Simulation summary

Compound	System	Functional	Remark	Result
the aqueous cleavage of the Si-N bond of SiF3-N(SiH3)2 (a cluster model of silicon nitride) by water (helped by NH3)	3 further explicit waters, etchant at 1 mol/L, associative path	ωB97M-V/SMD//B3LYP-D4	this method missed its lab check; the change with temperature is unreliable; ωB97M-V's Si-N barriers are far below those from measured etch rates	Gibbs energy barrier at 80 °C (largest rise from the reactants or any minimum reached first) 58.3 kJ/mol; log10 of the Eyring rate per bond in s⁻¹ (80 °C, 1 mol/L of etchant) 4.2
α-quartz SiO2(0001) with 9.7 geminal silanols per nm², after adsorbing 4.2 HCl per nm²	reaction HCl(g) → HCl(surface, split or whole), 1.44 nm² cell	HSE06//r²SCAN+rVV10	not checked against measurements	mean reaction energy (from zero up to this coverage) -0.19 eV; mean reaction energy (from 2.8 per nm² up to this coverage) -0.24 eV
B2 InPd	-	RPBE + Boltzmann transport	the same calculation in r2SCAN missed its lab check	electron mean free path at 295 K, as ρλ over the phonon-limited resistivity 4.82 nm; current-weighted electron mean free path at 295 K 5.18 nm
oxygen vacancy in amorphous In–Ga–Zn–O (In:Ga:Zn = 5:1:3)	168-atom supercell, sample 5, EF at the CBM, referenced to ½O2	HISS	a learned potential made the glass; not checked against measurements	lowest formation energy plus long-range migration barrier (charge +2) 3.73 eV